Calculated properties

Bi₃Sb₃Te₈ (space group No. 12) | r2SCAN meta-GGA | density of states within about 0.4 eV of the Fermi energy: 0.368 states/eV per atom | enthalpy of mixing ΔH_mix from the Cmmm end members Bi₃Te₄ and Sb₃Te₄: -5.445 meV per atom
(1 1 0) AlAu₂Zr surface (space group No. 225), 4.6 Å thin film | DFT (PBEsol) | density of states within about 0.2 eV of the Fermi energy: 0.792 states/eV per atom